Simulation summary

r2SCAN+rVV10 predicts that the etch step (*O)SiF3 + Cl2(g) → *OCl + SiClF3(g) (Cl2 breaking the last Si-O back bond; once the site has reacted with 1 HF) on hydroxylated α-quartz SiO2(0001) (9.7 geminal silanols/nm²) (lateral cell size: 1.44 nm²) (remark: this method missed its lab check on barriers; a lower path may exist) has an activation energy Ea with respect to the adsorbed reactant state of 2.92 eV, a transition state energy ETS referenced to the free reactants of 2.71 eV, a transition-state energy relative to the adsorbed products of 1.60 eV and an overall energy barrier (largest increase from any state to a subsequent one, including desorption) of 2.92 eV.
HSE06-D3(BJ)//r2SCAN+rVV10 with a CCSD(T) cluster correction predicts that the etch step (*Si)SiH3 + HF(g) + H2O(g) → *SiH + H2O(g) + SiH3F(g) (HF breaking the last Si-Si back bond, with H2O as the proton's relay) on Si(111), with one H on each top Si atom (1.15 nm² cell) (remark: r2SCAN+rVV10 missed its lab check on barriers) has an activation energy Ea with respect to the adsorbed reactant state of 1.51 eV, a transition state energy ETS referenced to the free reactants of 0.93 eV and a transition-state energy relative to the adsorbed products of 2.27 eV.